Simulation summary

With r²SCAN, we obtain for an O atom (bonded to 1 In, 1 Ga and 1 Zn; 3.98 Å from the defect) at interstitial H (charge +1; as a hydroxyl; nearest metals In at 2.6 Å, In at 2.7 Å, Ga at 3.0 Å, Ga at 3.1 Å and Zn at 3.1 Å) in low-density amorphous InGaZnO4 (5.24 g/cm³) (remark: not checked against measurements; a learned potential made the glass; without the cell's charged background, about 0.2 eV higher per unit of positive charge; with the core hole its sign may differ) an initial-state contribution to the O 1s binding energy shift from the average over O atoms in the defect-free film of -0.15 eV and a ΔEB(O 1s, initial state) with respect to the same site in the defect-free cell of -0.10 eV.